First-principles data

Within DFT (r2SCAN), orthorhombic Sr₂NiAuIn₄ (#38) is found to have an unscreened intraband plasma energy of 4.18 eV, a minimum unscreened plasma energy over polarizations of 3.59 eV, a lowest plasmon energy of 10.95 eV, a solar absorptance αs (opaque) of 41 %, a light transmittance τv of a 10 nm layer of 23 % and a hyperbolic bandwidth of 0.00 eV.